Simulation summary

CsCuMgS2 (space group #67) was studied in r²SCAN+rVV10, where its distance to the convex hull equals 3 meV atom⁻¹, its crystal binding energy relative to isolated atoms equals 3.80 eV per atom and its mass per unit volume equals 3.74 g/cm3.
Cs3Mg2SnCl9 (space group #164) was studied in r²SCAN+rVV10, where its formation enthalpy equals -2.12 eV per atom.